DFT results

Y$_2$Sc$_3$GaN$_6$ [C2/m] by DFT-r2SCAN → B$_0$ 191 GPa